We ran HSE on vacant Bi site in freestanding monolayer BiOCl (remark: such values missed their lab check) and found that its transition level above valence band (-1/-2) is 1.74 eV, its transition level below conduction band (-1/-2) is 2.03 eV and its transition level relative to the vacuum level (-1/-2) is -6.44 eV.
When Pbcn-Hf0.5Zr0.5O2 containing 12.5 at.% La (cation basis) and 6.25 at.% F (anion basis) (fully relaxed, single Hf14Zr14La4O60F4 SQS) is calculated with HSE06 on r2SCAN+rVV10 geometries (remark: not checked against measurements), the theoretical band gap (counting any defect levels) is 5.93 eV.
We ran ωB97M(2)//PBE0-D3(BJ) on the gas-phase reaction [AgCl]2 → 2 AgCl (remark: not checked against measurements) and found that its dissociation enthalpy at 298 K is 184.1 kJ/mol.
We ran r²SCAN on yttrium-doped Al0.83Sc0.17N, rocksalt phase, doping level 2.08% of cation sites (fully relaxed, single Al39Sc8YN48 SQS) (remark: the same calculation in r2SCAN+rVV10 missed its lab check) and found that its energy relative to the wurtzite phase is 266.8 meV per formula unit.